Computed values

crystal & space group & theory & result \\
\hline
CsAg3ZrSe4 & P-43m & r2SCAN+rVV10 & centre of gravity of the occupied Se 4p states with respect to the top of the valence band -2.22 eV \\
NaV6O11 & Cmc21 & HSE & theoretical energy gap 1.4 eV \\